Simulation summary

[PBEsol ΔSCF on r2SCAN+rVV10 geometries] pristine iridium (111) substrate, surface Ir atom (bonded to 9 Ir, and to Cl of the adsorbate; level with the adsorbate-free surface's top heavy atom; one of 3 alike) beside the adsorbed product of the step HfCl4 → HfCl3* + Cl*, θ = 0.98 nm⁻² (remark: its lab check passed, but had no case like this; the product may have lower forms): Ir 4f7/2 BE (vs. E_F, one-point calibration to experiment) = 60.44 eV, Ir 4f7/2 chemical shift referenced to the substrate's own Ir 4f7/2 line = -0.37 eV